DFT results

compound & space group & system & functional & result \\
\hline
ThPdGa5 & #123 & (1 0 2) facet & r2SCAN & surface energy 1.07 J/m² \\
Sr2Pt7AlAs3 & #119 & - & r2SCAN & energy of formation -0.85 eV per atom \\
Cu3PtO6 & Cmmm & - & r2SCAN & density 7.79 g/cm³; energy above competing phases 142 meV/atom; cohesive energy 3.95 eV/atom; states at Fermi level 0.28 per eV per atom \\
YSc3O6 & #206 & - & r2SCAN & shear modulus 80 GPa; Young's modulus 207 GPa \\
TcFe4 & Fmmm & - & r2SCAN & shear modulus 75 GPa; Young's modulus 199 GPa \\
Cs3(SH)S & #14 & (0 1 1) facet & r²SCAN+rVV10 & ionization potential 2.75 eV \\
Ni4Be3Ge & #123 & (0 0 1) facet, no spin & r²SCAN+rVV10 & surface energy 2.20 J/m² \\
Bi2O2(TeO3) & #39 & (1 0 0) facet & r2SCAN & surface energy 0.17 J/m² \\